NaAs (P21/c) | DFT-r2SCAN | high-frequency dielectric constant 8.54 | ionic dielectric constant ε_ion 4.49 | refractive index 2.92 | optical anisotropy Δn 0.569 | below-bandgap Fresnel reflectance 0.240 | electronic contribution to the polarizability 7.99 Å³ per formula unit
K3IO5 (P4/nmm) | DFT-r2SCAN (remark: has imaginary modes) | high-frequency dielectric constant 2.62 | refractive index 1.62 | optical anisotropy Δn 0.078 | below-bandgap Fresnel reflectance 0.056 | electronic contribution to the polarizability 13.2 Å³ per formula unit | highest LO frequency of the IR-active modes 845 cm-1
hafnium chloride HfCl4 (P2/c) | r2SCAN and r2SCAN+rVV10 | high-frequency dielectric constant 3.17 | ionic dielectric constant ε_ion 2.36 | refractive index 1.78 | optical anisotropy Δn 0.107 | below-bandgap Fresnel reflectance 0.079 | electronic contribution to the polarizability 13.4 Å³ per formula unit
quadruple perovskite ErCu3Fe4O12 | r2SCAN+U and PBEsol+U | high-frequency dielectric constant 15.6 | ionic dielectric constant ε_ion 48.7 | refractive index 3.95 | optical anisotropy Δn 0.000 | below-bandgap Fresnel reflectance 0.355 | electronic contribution to the polarizability 39.4 Å³ per formula unit
intermetallic Zr2Pd2GaBi (I-42d) | DFT-r2SCAN | high-frequency dielectric constant 20.2 | ionic dielectric constant ε_ion 4.18 | refractive index 4.50 | optical anisotropy Δn 0.017 | below-bandgap Fresnel reflectance 0.405 | electronic contribution to the polarizability 26.1 Å³ per formula unit
MgCd4O5 (I4/m) | DFT-HSE06 | high-frequency dielectric constant 4.72 | refractive index 2.17 | optical anisotropy Δn 0.029 | below-bandgap Fresnel reflectance 0.137 | electronic contribution to the polarizability 16.3 Å³ per formula unit
KGe3TaO9 (P-6c2) | DFT-HSE06 | high-frequency dielectric constant 2.87 | refractive index 1.70 | optical anisotropy Δn 0.071 | below-bandgap Fresnel reflectance 0.067 | electronic contribution to the polarizability 19.8 Å³ per formula unit
Ag3P11 (Cm) | DFT-r2SCAN | high-frequency dielectric constant 10.5 | ionic dielectric constant ε_ion 0.45 | refractive index 3.25 | optical anisotropy Δn 0.131 | below-bandgap Fresnel reflectance 0.280 | electronic contribution to the polarizability 52.2 Å³ per formula unit
SrAl2O(BO3)2 (R-3c) | DFT-HSE06 | high-frequency dielectric constant 2.31 | refractive index 1.52 | optical anisotropy Δn 0.069 | below-bandgap Fresnel reflectance 0.043 | electronic contribution to the polarizability 12.1 Å³ per formula unit
lithium oxide Li2O2 (P-62m) | DFT-HSE06 | high-frequency dielectric constant 2.69 | refractive index 1.64 | optical anisotropy Δn 0.302 | below-bandgap Fresnel reflectance 0.059 | electronic contribution to the polarizability 2.76 Å³ per formula unit
AsSe2 (C2/m) | DFT-HSE06 | high-frequency dielectric constant 12.5 | refractive index 3.54 | optical anisotropy Δn 1.595 | below-bandgap Fresnel reflectance 0.313 | electronic contribution to the polarizability 14.5 Å³ per formula unit
barium manganese iron fluoride BaMnFeF7 (P21/c) | DFT-HSE06 | high-frequency dielectric constant 2.51 | refractive index 1.58 | optical anisotropy Δn 0.021 | below-bandgap Fresnel reflectance 0.051 | electronic contribution to the polarizability 11.0 Å³ per formula unit